Pb<sub>2</sub>CdSe<sub>2</sub>Te [P-3m1, No. 164] by PBEsol => elastic Debye temperature 179.7 K
Hf<sub>3</sub>TiSn<sub>8</sub> [P422, No. 89] by PET-OMat-S (machine-learned potential) => elastic Debye temperature 205.8 K
Ba<sub>2</sub>AlGa<sub>3</sub>O<sub>8</sub> [P1, No. 1] by HSE06 => elastic Debye temperature 370.3 K
HfSnO<sub>4</sub> [Cmmm, No. 65] by PBEsol => elastic Debye temperature 497.8 K
Ba2AgN [No. 160] by PBEsol => elastic Debye temperature 168.4 K
CdHg<sub>4</sub>S<sub>3</sub>Te<sub>2</sub> [Cm, No. 8] by PBEsol => elastic Debye temperature 155.1 K
Sr<sub>4</sub>CaS<sub>5</sub> [I4/mmm, No. 139] by PBEsol => elastic Debye temperature 353.7 K
GaB<sub>4</sub>As<sub>5</sub> [Cm, No. 8] by PET-MAD-S 1.6 (machine-learned potential) => elastic Debye temperature 561.2 K
NaAuS<sub>2</sub> [C2/m, No. 12] by PBEsol => elastic Debye temperature 189.1 K
RbAuSe2O8 [P-1] by SevenNet-0 (machine-learned potential) => elastic Debye temperature 132.5 K
CuPdSn8 [C222] by PBEsol => elastic Debye temperature 202.7 K
Tl<sub>2</sub>FBr [R-3m, No. 166] by SG4 => elastic Debye temperature 107.1 K